Simulation summary

Crystal, Space group, System, Method, Remark, Result
rhombohedral Si₅CGe₄, R3m, -, GGA-PBEsol, -, atomic volume 19.0 Å³/atom
chalcopyrite cadmium silicon arsenide, -, "(001) in-plane biaxial strain of +4.5%, no out-of-plane cell relaxation", PBE+D3(BJ), without LO-TO splitting, highest optical phonon frequency at Γ 348 cm-1
rhombohedral GeSb₂Se₄, R3̄m, ε_biax = -0.75% in the (0001) plane, r²SCAN, doubtful, electronic DOS in a window of about ±0.2 eV centered on the Fermi energy 0.348 states/eV per atom
hexagonal Ga₄Ti₅, P6₃/mcm, -, LDA (VWN), -, electronic DOS in a window of about ±0.4 eV centered on the Fermi energy 1.096 states/eV per atom